Formula  Case  Theory  Remark  Total electron-impact ionization cross section at 8 eV [Å²]  Total electron-impact ionization cross section at 10 eV [Å²]  Total electron-impact ionization cross section at 12 eV [Å²]  Total electron-impact ionization cross section at 15 eV [Å²]  Total electron-impact ionization cross section at 20 eV [Å²]  Total electron-impact ionization cross section at 30 eV [Å²]
gaseous Y(MeCp)3  name: tris(methylcyclopentadienyl)yttrium  binary-encounter-Bethe (BEB) theory on G0W0 levels//ωB97X-D3(BJ)  not checked against measurements  0.266  2.48  4.99  10.8  21.8  37.1
gaseous GeH(NH2)2  name: diamidohydridogermanium  binary-encounter-Bethe (BEB) theory on G0W0 levels//ωB97X-D3(BJ)  not checked against measurements  0.0621  0.379  0.969  2.22  4.39  7.36
gaseous Ru(EtCp)Me(CO)  name: carbonyl(ethylcyclopentadienyl)(methyl)ruthenium  binary-encounter-Bethe (BEB) theory on G0W0 levels//ωB97X-D3(BJ)  not checked against measurements  0.0964  1.18  2.79  6.03  12.7  22.1
gaseous FeI  name: iron monoiodide  binary-encounter-Bethe (BEB) theory on G0W0 levels//ωB97X-D3(BJ)  not checked against measurements; a ground state's spin is unsure  0.0293  0.524  1.80  3.68  5.99  8.53
gaseous Zr(SiMe3)(OMe)3  name: trimethoxo(trimethylsilyl)zirconium  binary-encounter-Bethe (BEB) theory on Hartree-Fock orbitals with an ωB97M-V threshold  not checked against measurements  0.148  0.805  1.60  4.23  10.5  19.8
gaseous La(iPrCp)  name: (isopropylcyclopentadienyl)lanthanum  binary-encounter-Bethe (BEB) theory on G0W0 levels//ωB97X-D3(BJ)  not checked against measurements; a ground state's spin is unsure; spin-contaminated  3.95  6.22  8.16  11.6  17.2  24.5
gaseous Hf(NMe2)(OMe)  name: (dimethylamido)(methoxo)hafnium  binary-encounter-Bethe (BEB) theory on G0W0 levels//ωB97X-D3(BJ)  not checked against measurements  1.12  2.39  3.72  5.85  9.86  15.2
gaseous Cr(CO)4(NCMe)  name: (acetonitrile)tetracarbonylchromium  binary-encounter-Bethe (BEB) theory on G0W0 levels//ωB97X-D3(BJ)  not checked against measurements  0.392  1.20  1.91  3.25  7.72  15.0